First-principles data

| crystal | space group | theory | remark | result |
|---|---|---|---|---|
| strontium fluoride (111) [Fm-3m]/Sb2Te2Se(0001) [R-3m] | - | r2SCAN+rVV10 with HSE06 band edges | - | valence band offset Ev(film) − Ev(substrate) -4.40 eV; conduction band offset Ec(film) − Ec(substrate) 4.47 eV |
| barium contact on cadmium selenide (000-1) | - | DFT-r2SCAN | - | interface energy -3.99 J/m2 |
| Fm-3m K2O(111) on P-3m1 Sm2O2Se(01-11), fit 2 | - | r2SCAN+rVV10 with HSE06 band edges | 4f levels left out | valence band offset Ev(film) − Ev(substrate) 0.744 eV; conduction band offset Ec(film) − Ec(substrate) 0.988 eV |
| tin monoxide monolayer supported on Nb2CS2 | - | r2SCAN+rVV10 | - | unrelaxed work of separation W_sep 0.260 J/m2; interlayer distance 3.45 Å; contact work function 5.82 eV; vacuum level shift on adding the 2D layer -0.592 eV |
| magnesium iodide (0001) [P-3m1]/SrZn2As2(0001) [P-3m1] | - | r2SCAN+rVV10 with HSE06 band edges | - | valence band offset Ev(film) − Ev(substrate) -2.96 eV; conduction band offset Ec(film) − Ec(substrate) 0.0866 eV |
| strontium molybdate (001) [I4_1/a]/molybdenum trioxide (100) [Pnma] | - | r2SCAN+rVV10 with HSE06 band edges | - | valence band offset Ev(film) − Ev(substrate) 1.66 eV; conduction band offset Ec(film) − Ec(substrate) 3.63 eV |
| tantalum carbide (100) [Fm-3m] deposited on SrAg5(10-10) [P6/mmm] | - | r2SCAN+rVV10 | - | work of separation 1.40 J/m2; shortest interatomic distance across the interface 2.43 Å; interfacial contact potential 0.534 eV |
| indium phosphide/Hg0.1875Zn0.8125Se0.6875Te0.3125 interface, (110) orientation, at the in-plane lattice constant of InP | - | HSE06+SOC | - | valence band offset Ev(first layer) − Ev(second layer) -0.111 eV; calculated band gap Eg of the first layer 1.38 eV; calculated band gap Eg of the second layer 1.34 eV |
| Mn2Ga5 | P4/mbm, #127 | DFT-r2SCAN | - | formation energy from the elements -0.1 eV/atom |
| P63/mmc Cd(0001) on Pna21 MgSiN2(010) | - | r2SCAN+rVV10 | - | shortest interatomic distance across the interface 2.27 Å; dipole potential step across the interface 0.360 eV |
| Ta5Ga2N(103) surface | I4/mmm, #139 | DFT-r2SCAN | - | surface formation energy 2.1 J/m2 |
| Fm-3m Ar(110) on F-43m ZnS(110) | - | r2SCAN+rVV10 with HSE06 band edges | - | valence band offset Ev(film) − Ev(substrate) -4.53 eV; conduction band offset Ec(film) − Ec(substrate) 2.48 eV |
| calcium carbonate (0001) [R-3c]/SrAu2O4(110) [I4_1/a] | - | r2SCAN+rVV10 with HSE06 band edges | - | valence band offset Ev(film) − Ev(substrate) -1.50 eV; conduction band offset Ec(film) − Ec(substrate) 2.50 eV |
| Pm-3m Ba3SnO(110) on Pm-3m NbRh3(110) | - | r2SCAN+rVV10 | - | work of separation 1.76 J/m2; shortest interatomic distance across the interface 2.76 Å; interfacial contact potential -2.59 eV |
| strontium manganite (100) [Pm-3m]/manganese sulfide (100) [Fm-3m] | - | r2SCAN+rVV10 with HSE06 band edges | - | valence band offset Ev(film) − Ev(substrate) -1.38 eV; conduction band offset Ec(film) − Ec(substrate) -2.25 eV |
| iron(110) [Im-3m] deposited on sodium chloride (100) [Fm-3m], coincidence cell 2 | - | r2SCAN+rVV10 | - | shortest interatomic distance across the interface 2.83 Å; dipole potential step across the interface 1.88 eV |